OH-terminated amorphous SiO2 (4.1 OH nm⁻²), band of the bend of CH bonded to two C and Hf (mixed with the C-C stretch of CH bonded to two C and Hf; the 3rd highest in wavenumber of 6 such; 2 modes per cell) at the reacting site before the step O-H* + (O)2Hf(C5H5)(NMe2)* → (O)3Hf(C5H5)* + HNMe2 (earlier: HfCp(NMe2)3 binds at O-H and loses NMe2 as HNMe2, then the grafted group loses NMe2 as HNMe2 to another O-H), simulation cell of 1.5 nm² by PBEsol (remark: not checked against measurements; one small patch, and a learned potential made the glass) => infrared intensity (per cell, field normal to the surface) 0.2 km/mol